First-principles data

1. H2O impurity (one molecule, intact or as two OH) in amorphous 3:1:1 In-Ga-Zn oxide, charge 0, as two hydroxyls, with O bonded to Zn at 2.04 Å, Zn at 2.08 Å, Zn at 2.12 Å, and O bonded to Ga at 2.10 Å, In at 2.12 Å, Zn at 2.12 Å: r²SCAN (remark: a learned potential made the glass) largest harmonic vibrational wavenumber with only the defect atoms free to move 3654 cm⁻¹, avg. Bader charge per atom of that O -1.27 e
2. F-doped amorphous In-Ga-O (one F_O, In:Ga = 1:2), charge +1, as a fluoride ion, with F bonded to Ga at 1.96 Å, Ga at 2.04 Å, Ga at 2.20 Å: r²SCAN (remark: a learned potential made the glass) largest harmonic vibrational wavenumber with only the defect atoms free to move 427 cm⁻¹, Bader charge q_Bader of that F -0.81 e
3. interstitial F in amorphous InGaZnO4 of low density (5.53 g/cm³), charge -1, as a fluoride ion, with F bonded to Zn at 1.95 Å, Zn at 2.08 Å: r²SCAN (remark: a learned potential made the glass) largest harmonic vibrational wavenumber with only the defect atoms free to move 394 cm⁻¹, Bader charge q_Bader of that F -0.80 e
4. Cl interstitial in amorphous In-Zn-O (In:Zn = 1:2), charge -1, as a chloride ion, with Cl bonded to In at 2.64 Å, Zn at 2.82 Å, In at 2.89 Å: r²SCAN (remark: a learned potential made the glass) largest harmonic vibrational wavenumber with only the defect atoms free to move 242 cm⁻¹, Bader charge q_Bader of that Cl -0.71 e